Simulation summary

| compound | theory | result |
|---|---|---|
| (10-12) GB in Ru with interstitial O at site 2 and S substituting for Ru at the compressed site | PET-MAD (a learned potential) | average segregation energy per defect -1.21 eV; excess free volume 1.26 Å |
| a Σ7 twist (111) grain boundary in Ir with Cl for its roomy atom | PET-MAD (a learned potential, grain ang: 18, relaxed ang: 12) | average segregation energy per defect -1.46 eV; excess free volume 0.497 Å |
| Ru (11-23) grain boundary (structure 2) with S at interstitial site 1 | r2SCAN (our DFT code, on a learned potential's structure) | resistance-area product 0.6843 fΩ m² |
| a (11-22) grain boundary in Ru with its roomy atom taken out | LDA (SIESTA, on a learned potential's structure, single-ζ) | resistance-area product 0.6115 fΩ m² |